Calculated properties

Within r²SCAN, an added Ge atom in a-Ta₄N₅ (seeded in the largest open-volume sites and relaxed, site-averaged) (remark: this method missed its lab check; a learned potential made the glass; other atoms move most in some hops; the glass settled further at some sites; some hops end in hardly any well; single hops understate the barrier to diffusion) is found to have a minimum migration energy for one hop of 2.27 eV and a solution energy at the transition state of the lowest-barrier hop (bulk Ge reference) of 3.38 eV. gaseous SnCl3(NEtMe) (name: trichloro(ethylmethylamido)tin) was studied in B2GP-PLYP-D3(BJ)//ωB97X-D3(BJ) (remark: not checked against measurements), where its first vertical ionization energy equals 8.93 eV, its vertical electron affinity EA_v equals 0.55 eV, its EA (adiabatic) equals 1.95 eV and its E(neutral) − E(anion) at the anion's equilibrium geometry equals 3.19 eV. Within rev-vdW-DF2 in Quantum ESPRESSO on VASP's geometries, a bilayer of WSSe (Se-W-S from the bottom) on MoSe2 midway between AbA BaB and AbA CbC stacking (bottom-up stacking notation, uppercase anions, strained into a commensurate 1×1 cell) (remark: not checked against measurements; sensitive to the choice of valence shells) is found to have an E − E(AbA BaB) of 22.49 meV per unit cell. Within CCSD(T)//ωB97X-D3(BJ), the reaction WFCl₃(g) + e⁻ → WCl₃⁻(g) + F(g) (remark: not checked against measurements) is found to have a minimum energy thermochemically required for the reaction at 0 K of 3.15 eV. Within GGA-PBEsol, N migration by the interstitial mechanism in MgO (Fm-3m) (path: the lowest for long-range travel, charge +1) (remark: the supercell may bias an open shell's anisotropy; not checked against measurements) is found to have a lowest eigenvalue of the saddle-point elastic dipole tensor relative to the orientation-averaged ground state (positive for lattice expansion) of -6.8 eV, a ΔP2 (ΔP1 ≤ ΔP2 ≤ ΔP3), principal values of the saddle-point elastic dipole minus the orientation-averaged ground-state dipole, positive = expansive of -1.6 eV and a largest eigenvalue of ΔPij = Pij(saddle) − ⟨Pij(ground state)⟩ averaged over orientations (positive for lattice expansion) of 8.6 eV. Within ωB97M-V//ωB97X-D3(BJ), the product complex of the gas-phase ligand exchange MoF5 + AlH3 → MoHF4 + AlH2F (doublet) (remark: not checked against measurements) is found to have a H(298 K) − ΣH(free reactants, 298 K) of -267.2 kJ/mol. Within CCSD(T)//ωB97X-D3(BJ), the gas-phase dissociation GaH2Ph → GaH2 + Ph (remark: not checked against measurements) is found to have a ΔE_diss(0 K) of 3.79 eV. Within r²SCAN, the Σ21 (541)[-111] symmetric tilt grain boundary in fcc Au (remark: not checked against measurements; may depend on the cell's size) is found to have a work of separation relative to the crystal's relaxed free surfaces of 1.76 J m⁻².